Calculated properties

crystal & space group & case & theory & calculated bandgap [eV] \\
\hline
WTaSTe3 & P3m1 & at 6 GPa & rev-vdW-DF2 & 0.00 \\
lanthanum yttrium oxide LaYO3 & P3m1, trigonal & +1.2% uniaxial deformation along [1-100] & HSE06@PBE & 5.91 \\